compound, system, functional, remark, log10 of the barrier-crossing rate constant in s⁻¹ at 25 °C, log10 of the barrier-crossing rate constant in s⁻¹ at 250 °C, log10 of the barrier-crossing rate constant in s⁻¹ at 600 °C
"Si(111), with one H on each top Si atom", "etch step (*Si)GeBr3 → *SiBr + GeBr2(g) (GeBr2 leaving), 1.15 nm² cell", transition-state theory on HSE06-D3(BJ)//r2SCAN+rVV10, r2SCAN+rVV10 missed its lab check on barriers, -6.6, 1.7, 6.2